Simulation summary

Formula, Symmetry, System, Functional, Remark, Computed band gap [eV]
MgLaPd2Al, P4/nmm, "(100) surface, 6.4 Å film", HISS, -, 0.00
Ba2PtCu, R3m, -, HSE, -, 0.00
CsAuS, Cmcm, "(100) surface plane, 10.4 Å film", HISS, "doubtful: the k-mesh, or the interpolation on it, may be too coarse", 3.05
Ca2CdSb2, Pnma, "(001) surface plane, 8.7 Å film", r²SCAN, -, 0.72
Na2PdH6, Fm-3m, "(111) surface plane, 4.2 Å film", HSE12s, -, 4.63
ZnWO4, P2_1/c, "(010) surface plane, 9.3 Å film", HSE, "doubtful: the cells may differ in a second way, such as a distortion that only some of them made, so their differences needn't come from the stated change", 4.57
RuIrPd, P3m1, -, HSE, -, 0.00
RbO8, C2/m, "(100) surface plane, 10.5 Å film", GGA-PBEsol, -, 0.00
CdHg4SSe4, Imm2, "(100) surface plane, 8.6 Å film", HSE, -, 1.39
HfGeO4, Cmmm, "(010) surface plane, 6.6 Å film", HSE06@PBE, -, 3.89
GaAl3P3As, P3m1, "(11-20) surface plane, 9.7 Å film", TM, -, 1.74
ordered Ge2.5Si1.5C, Imm2, "(010) surface plane, 7.3 Å film", HSE, -, 0.00
FeNi4, -, "(100) film, about 7 Å thick ({211} on the underlying cubic axes), with Pt for the outermost Ni", LDA, -, 0.00
HfMnRhGe, F-43m, -, HSE, -, 0.92
HfTi2Al4, I4/mmm, "(101) surface plane, 8.3 Å film", HISS, -, 0.00
ZrGaSe, P4/nmm, -, v2-sregTM, -, 0.00